Simulation summary

crystal	symmetry	system	theory	remark	X-ray absorption cross section at the first maximum of the oxygen K edge from the Bethe–Salpeter equation [Mb]
KDy(CO3)2	C2/c, no. 15	element: O, site: O2	the Bethe-Salpeter equation for an X-ray absorption spectrum (on r²SCAN's bands)	at one of O's 3 sites	1.88
Sc2TiO5	Cmc21, no. 36	-	the Bethe-Salpeter equation for an X-ray absorption spectrum (on r²SCAN's bands)	-	1.68